Simulation summary

## CuSbTe2 (space group P-4m2)
SevenNet-0 (machine-learned potential) results
bulk modulus B0: 42 GPa